According to DFT-r2SCAN, the (100) surface of Hf2Ni2P3 [C2/m] (no spin) has an E$_{surf}$ of 1.1 J m⁻².

At the DFT-r2SCAN level, In$_2$V$_2$O$_7$(210) [#227] shows an E$_{surf}$ of 0.8 J m⁻².

According to DFT-r2SCAN, Ni$_3$RhSi$_4$(11$\bar{1}$) [#6] (non-spin-polarized) has an E$_{surf}$ of 1.8 J m⁻².

At the r²SCAN+rVV10 level, Ga$_5$As$_3$Te$_3$(011) [#7] shows an E$_{surf}$ of 0.7 J m⁻².